Calculated properties

| crystal | symmetry | functional | ρλ product along the least favorable axis [×10⁻¹⁶ Ω m²] |
|---|---|---|---|
| Hf2NiP2 | P63/mmc | DFT (r2SCAN) | 44.9 |
| Ge6Ni6Sc | Immm | DFT (r2SCAN) | 33.5 |
| AsNiPd5 | P4/mmm | DFT (r2SCAN) | 21.0 |
| MoNb2W3 | Imma | DFT (r2SCAN) | 9.44 |